DFT results

zinc-blende gallium(III) phosphide, gold replacing gallium (AuGa), charge +1, spin 3/2, about Td symmetry, nucleus: Au with 4 P at 2.42 Å, part of the defect and with the most spin
functional: hybrid DFT (HSE06)
remark: transition-metal guests' couplings missed their lab check; the ground state is unsure; the orbital term is left out, and may be large
¹⁹⁷Au isotropic hyperfine coupling constant: -59.7 MHz
dipolar part T of the ¹⁹⁷Au hyperfine coupling (A∥ = a_iso + 2T): 0.00 MHz